DFT results

1. HfV2Ga4 (I4/mmm), (101) surface, 16.0 Å film: HSE (remark: doubtful: it includes the strain energy of another functional's geometry) surface energy γ 1.64 J/m^2
2. ScPd<sub>4</sub>Au<sub>5</sub> (P-1), (001) facet, film thickness 12.1 Å: r2SCAN+SOC (remark: doubtful: it includes the strain energy of another functional's geometry) surface energy γ 1.37 J/m^2
3. Sr<sub>2</sub>NiO<sub>3</sub>Cl (P4/nmm), (100) facet, film thickness 5.7 Å: HSE (remark: doubtful: it includes the strain energy of another functional's geometry) surface energy γ 0.84 J/m^2
4. MgScNi (P4/mmm), (110) facet, film thickness 6.7 Å: GGA-PBEsol surface energy γ 1.26 J/m^2
5. Ti3CuZn2 (P4/mmm), (110) surface, 3.9 Å film: HSE (remark: doubtful: it includes the strain energy of another functional's geometry) surface energy γ 1.83 J/m^2
6. GdHg (Pm-3m), (110) facet, film thickness 10.4 Å: CHGNet 0.3.0 (machine-learned potential) surface energy γ 0.44 J/m^2
7. TiPd (P21/m), (010) surface, 13.6 Å film: PET-OMat-S (machine-learned potential) (remark: doubtful) surface energy γ 1.59 J/m^2
8. AuAg (Imma), (001) surface, 12.1 Å film: GGA-PBEsol surface energy γ 1.16 J/m^2
9. Mn<sub>3</sub>Fe<sub>3</sub>Co (R3m), (11-20) facet, film thickness 3.6 Å: PET-OMat-S (machine-learned potential) (remark: not the ground state) surface energy γ 2.67 J/m^2
10. pyrite-type SiN<sub>2</sub>, (001) facet, film thickness 8.9 Å: PET-OMat-S (machine-learned potential) surface energy γ 2.06 J/m^2
11. MgYAu<sub>2</sub>Zn<sub>2</sub> (P-3m1), (11-20) facet, film thickness 8.9 Å: HSEsol (remark: doubtful: it includes the strain energy of another functional's geometry) surface energy γ 1.29 J/m^2
12. Co<sub>3</sub>Ag<sub>2</sub>Cu<sub>2</sub> (R3m), (11-20) facet, film thickness 3.9 Å: GGA-PBEsol surface energy γ 1.75 J/m^2